First-principles data

[LDA] U2OsC2 in I4/mmm, +3.6% equibiaxial strain in (001): density of states N(E) averaged over approximately EF ± 0.2 eV = 1.665 states/eV per atom, maximum spin magnetic moment on a single atom = 0.000 μ_B, energy relative to the unstrained structure = 45.49 meV atom⁻¹, mean in-plane stress (negative in compression) = 13.35 GPa
[HSE] CrMg6 in Fm-3m (remark: not the ground state): density of states N(E) averaged over approximately EF ± 0.2 eV = 0.315 states/eV per atom, maximum spin magnetic moment on a single atom = 3.989 μ_B
[HSE] Ir2Rh4Al3Ga3 in Pmmm, +0.8% uniaxial strain along [100]: calculated band gap Eg = 0.0 eV
[GGA-PBEsol] SrCaAu2Ga2 in P-3m1 (remark: doubtful: the k-mesh, or the interpolation on it, may be too coarse): density of states N(E) averaged over approximately EF ± 0.2 eV = 0.570 states/eV per atom
[rVV10] C10H4F2O2S in Pnma: K0 = 15 GPa
[HSE] SbGaO3 in Pm-3m: ρ = 7.159 g/cm^3, average distance from each atom to its closest neighbor = 2.066 Å, unit cell dimension a = 3.816 Å, mean bond length between the Sb site and its 12 nearest neighbours = 2.698 Å
[PET-OMAD-S (machine-learned potential)] Zr3Sb4 in I4/mmm: modulus of rigidity (Hill average) = 58.43 GPa, modulus of elasticity (Hill average) = 142.2 GPa, elastic constant C11 = 140.6 GPa, elastic constant C12 = 87.10 GPa, elastic constant C13 = 38.96 GPa, elastic constant C33 = 146.6 GPa
[GGA-PBEsol] Cu2CdSiSeS3 in P1: orientationally averaged effective hole mass (harmonic average) = 0.396 mₑ